DFT results

At the SevenNet-0 (machine-learned potential) level, CaLaMn4As4 (P4/mmm) shows a ΔH$_f$ of -0.63 eV per atom. According to SevenNet-l3i5 (machine-learned potential), LaIrSbO$_6$ (P312) has a ΔH$_f$ of -1.80 eV per atom.